Computed values

With r²SCAN, we obtain for the Nb–vacancy complex (Nb_Hf–V_O) in m-hafnium dioxide (ground-state structure at each charge state q) (remark: the supercell may bias an open shell's anisotropy; not checked against measurements) a lowest principal elastic dipole moment at charge 0 (positive sign: defect expands the lattice) of -5.2 eV, a P2 (q = 0), elastic dipole tensor eigenvalue with P1 ≤ P2 ≤ P3 (positive for expansion) of -3.1 eV and a highest principal component of the elastic dipole tensor, P_max (charge state 0, positive for expansion of the host) of -2.1 eV.
With r²SCAN, we obtain for Al on Si's site next to C on Si's site in 3C-SiC [F-43m] (in its lowest form at each charge) (remark: not checked against measurements) a lowest principal elastic dipole moment at charge +1 and EF = Ev (positive sign: defect expands the lattice) of -6.9 eV, a middle principal elastic dipole moment at charge +1, Fermi level at VBM (sign convention: positive expands the crystal) of -5.5 eV and an elastic dipole tensor, max. principal value (q = +1, EF at VBM, > 0 for expansion) of 0.2 eV.
Calculations on Hf on Al's site next to interstitial H in wurtzite AlN [P63mc] (in its lowest form at each charge) with r²SCAN (remark: not checked against measurements) yield a lowest principal elastic dipole moment at charge 0 (positive sign: defect expands the lattice) of 13.1 eV, a P2 (q = 0), elastic dipole tensor eigenvalue with P1 ≤ P2 ≤ P3 (positive for expansion) of 13.4 eV and a highest principal component of the elastic dipole tensor, P_max (charge state 0, positive for expansion of the host) of 16.5 eV.
Calculations on the As–vacancy complex (As_Si–V_Si) in α-quartz silicon dioxide [P3₂21, No. 154] (ground-state structure at each charge state q) with r²SCAN (remark: the supercell may bias an open shell's anisotropy; depends on the cell's size; not checked against measurements) yield a lowest principal elastic dipole moment at charge 0 (positive sign: defect expands the lattice) of -22.5 eV, a P2 (q = 0), elastic dipole tensor eigenvalue with P1 ≤ P2 ≤ P3 (positive for expansion) of 4.4 eV and a highest principal component of the elastic dipole tensor, P_max (charge state 0, positive for expansion of the host) of 13.2 eV.
Calculations on the Mg–Sc complex (Mg_Zr–Sc_Zr) in m-zirconium oxide (ground-state structure at each charge state q) with HSE06 (remark: not checked against measurements) yield a lowest principal elastic dipole moment at charge -1 and EF = Ev (positive sign: defect expands the lattice) of -7.7 eV, a middle principal elastic dipole moment at charge -1, Fermi level at VBM (sign convention: positive expands the crystal) of -5.1 eV and an elastic dipole tensor, max. principal value (q = -1, EF at VBM, > 0 for expansion) of 4.6 eV.
Calculations on the Si–Zn complex (Si_In–Zn_In) in bixbyite indium sesquioxide [Ia3̄, No. 206] (ground-state structure at each charge state q) with r²SCAN (remark: not checked against measurements) yield a lowest principal elastic dipole moment at charge 0 (positive sign: defect expands the lattice) of -17.1 eV, a P2 (q = 0), elastic dipole tensor eigenvalue with P1 ≤ P2 ≤ P3 (positive for expansion) of -12.1 eV and a highest principal component of the elastic dipole tensor, P_max (charge state 0, positive for expansion of the host) of -9.0 eV.
Calculations on the C–Mg complex (C_O–Mg_Al) in alpha-aluminium oxide [R3̄c, No. 167] (ground-state structure at each charge state q) with r²SCAN (remark: the supercell may bias an open shell's anisotropy; not checked against measurements) yield a lowest principal elastic dipole moment at charge -1 and EF = Ev (positive sign: defect expands the lattice) of 9.1 eV, a middle principal elastic dipole moment at charge -1, Fermi level at VBM (sign convention: positive expands the crystal) of 15.1 eV and an elastic dipole tensor, max. principal value (q = -1, EF at VBM, > 0 for expansion) of 23.7 eV.
With DD-r2SCAN, we obtain for the Zn–Ni complex (Zn_Si–Niᵢ) in elemental silicon (ground-state structure at each charge state q) (remark: the spin is unsure) a lowest principal elastic dipole moment at charge 0 (positive sign: defect expands the lattice) of -0.2 eV, a P2 (q = 0), elastic dipole tensor eigenvalue with P1 ≤ P2 ≤ P3 (positive for expansion) of -0.2 eV and a highest principal component of the elastic dipole tensor, P_max (charge state 0, positive for expansion of the host) of 8.8 eV.
With HSE06, we obtain for the Si–vacancy complex (Si_Al–V_La) in rhombohedral lanthanum aluminum oxide (ground-state structure at each charge state q) (remark: rough, as the host's stress is far from linear; not checked against measurements) a lowest principal elastic dipole moment at charge -2 and EF = Ev (positive sign: defect expands the lattice) of -10.9 eV, a middle principal elastic dipole moment at charge -2, Fermi level at VBM (sign convention: positive expands the crystal) of -10.9 eV and an elastic dipole tensor, max. principal value (q = -2, EF at VBM, > 0 for expansion) of -3.1 eV.